{"formula": "Cs2NaLi2Br5", "sg": "P1", "xc": "PBEsol", "longest distance from Cs to its first shell of neighbours [Å]": 3.703}